Computed values

When Zn/Si co-doped zinc-blende Al$_{0.67}$Sc$_{0.33}$N (2.08% Zn and 2.08% Si, as fractions of cation sites) (zero stress, one Al$_{30}$Sc$_{16}$SiZnN$_{48}$ special quasirandom structure (SQS)) is calculated with r2SCAN+rVV10, the ECN(Si) is 4.0, the average length of bonds to Si is 1.788 Å, the ECN(N) is 3.8 and the average length of bonds to N is 1.946 Å.
We ran r2SCAN+rVV10 on the polar Pca2₁ phase of ZrO$_2$ with 3.12 cat.% Si and 3.12 cat.% Sn (zero stress, one Zr$_{30}$SiSnO$_{64}$ special quasirandom structure (SQS)) and found that its ECN(Si) is 4.9, its average length of bonds to Si is 1.783 Å, its ECN(Zr) is 6.5, its average length of bonds to Zr is 2.137 Å, its ECN(Sn) is 6.1 and its average length of bonds to Sn is 2.085 Å.